DFT results

[PBEsol] Fe2Sn3Pb in Fmm2 (remark: doubtful): energy of mixing from FeSn2 and FePb2 in the I4/mcm structure = 25.28 meV/atom